tetragonal Co₃Cr (I4/mmm) by r2SCAN meta-GGA (remark: doubtful; without LO-TO splitting) -> highest Γ-point phonon frequency 305 cm⁻¹
hexagonal As₂Ba₃BiNa₃ (101̄0) (P6̄2m), 14.2 Å film by PET-OMat-S (machine-learned potential) -> specific surface energy 0.42 J/m²
InAlCl6 (C2), sheet, 3 layers by HISS -> calculated minimum direct band gap 6.119 eV
monoclinic AlGaS₂Se (Cm) by PET-OMat-S+D3(BJ) (machine-learned potential) -> min. optical phonon freq. at Γ (imag. as negative) 90.59 cm⁻¹
IrNiSi (P4/nmm), (001) surface, 11.9 Å film by DFT (PBEsol) -> specific surface energy 2.45 J/m²
MgIn2Se4 (I-42m) by r2SCAN meta-GGA -> average volume per atom 28.7 Å³ per atom
monoclinic distrontium silicate, Mg_Si center, 1 in 4 by HSEsol -> calculated widest band gap in the vicinity of the Fermi level 3.226 eV, calculated HOMO-LUMO gap 2.083 eV, M_tot per cell 2 Bohr magnetons, max. atomic spin moment ms 0.603 Bohr magnetons
orthorhombic AlMg₂Pd₅ (100) (Pbam), 13.5 Å film by DFT (PBEsol) -> calculated band gap 0.00 eV